Sc5InN6 (space group C2/m), (100) surface, 6.8 Å film by DFT (PBEsol) -> E_vac − E_CBM 3.06 eV
TaLuO4 (space group P2/c, monoclinic), (001)-oriented surface, 10.5 Å film by DFT (PBE) -> E_vac − E_CBM 3.05 eV
ordered W0.5Mo0.5O3 (space group Pmc2_1, orthorhombic), two-dimensional structure, 2 layers by optB86b-vdW (remark: doubtful) -> E_vac − E_CBM 7.07 eV
AgGaBr4 (space group C2/m), sheet, 2 layers by PBE+D3(BJ) -> E_vac − E_CBM 4.76 eV
MoSSe (space group P6_3mc, hexagonal), two-dimensional structure, 3 layers by PBE+D3(BJ) (remark: doubtful) -> E_vac − E_CBM 3.60 eV
ordered CrOBr0.75Cl0.25, two-dimensional structure by DFT (PBEsol) (remark: doubtful) -> E_vac − E_CBM 4.61 eV
InGaSSe (space group R3m), sheet, 3 layers by PBE+D3(BJ) (remark: doubtful) -> E_vac − E_CBM 5.35 eV
TiGe2O6 (space group C2, monoclinic), (001)-oriented surface, 11.6 Å film by DFT-LDA -> E_vac − E_CBM 5.13 eV
Hg2MgTe3 (space group I-4m2, tetragonal), (100)-oriented surface, 6.9 Å film by r2SCAN meta-GGA -> E_vac − E_CBM 3.98 eV
TiScCN (space group R3m, rhombohedral), (11-20)-oriented surface, 6.2 Å film by DFT (PBE) -> E_vac − E_CBM 3.40 eV
Sn2GeSe6 (space group C2/m, monoclinic), two-dimensional structure, 2 layers by PBE+D3 -> E_vac − E_CBM 5.52 eV
ordered Ga0.5Al0.5P0.5Sb0.5 (space group P3m1, trigonal), (11-20)-oriented surface, 6.1 Å film by DFT (PBEsol) -> E_vac − E_CBM 4.68 eV